Calculated properties

C(0001) (graphite), one impact of a neutral 5 eV Ar atom, target at 0 K, bombarded at 45° to the normal, line of incidence 1.90 and 0.92 Å from two C atoms in the top surface plane, depth zero at the highest host atom, negative on the vacuum side; r2SCAN molecular dynamics (remark: the total energy wasn't well conserved; one trajectory, not a mean); E_kin of the projectile at 80.6 fs 2.48 eV; E_kin of the projectile at 98.8 fs 2.65 eV; E_kin of the projectile at 117 fs 2.73 eV; E_kin of the projectile at 135.2 fs 2.75 eV; E_kin of the projectile at 153.3 fs 2.76 eV
bare W(100) slab, one impact of a neutral 15 eV He atom, incident at 90° to the surface plane, undeflected path 1.19 and 1.11 Å from W atoms at the top and 1.5 Å below it, respectively, target temperature 0 K, depth increasing inward from the highest host atom; r2SCAN molecular dynamics (remark: one trajectory, not a mean); E_kin of the projectile at 45.8 fs 13.52 eV
p(2×2)-reconstructed clean Si(100) with buckled dimers, one impact of a neutral 12 eV H atom, incident along the normal, aimed at a point 0.1 Å from the middle of the widest gap between the top atoms, on a line that passes 2.00 Å from Si 1.4 Å below the top and 0.10 Å from Si 2.7 Å below the top, slab at 0 K, depths below the host's highest atom, negative above it; r2SCAN molecular dynamics (remark: one trajectory, not a mean); E_kin of the projectile at 7.9 fs 10.40 eV; E_kin of the projectile at 9.2 fs 10.69 eV; E_kin of the projectile at 12 fs 10.55 eV; E_kin of the projectile at 13.4 fs 10.61 eV; E_kin of the projectile at 14.8 fs 10.57 eV; E_kin of the projectile at 17.7 fs 10.27 eV
bare Pt(111), one impact of a neutral 14.3 eV Xe atom, incident at 45° from the normal, on a line that passes 0.88 Å from Pt at the top and 1.29 Å from Pt at the top, slab at 0 K, depths below the host's highest atom, negative above it; r2SCAN molecular dynamics (remark: one trajectory, not a mean); E_kin of the projectile at 1.3 fs 14.37 eV; E_kin of the projectile at 16.5 fs 14.41 eV; E_kin of the projectile at 30.6 fs 14.41 eV; E_kin of the projectile at 44.8 fs 14.25 eV; E_kin of the projectile at 59.1 fs 13.66 eV; E_kin of the projectile at 73.9 fs 11.28 eV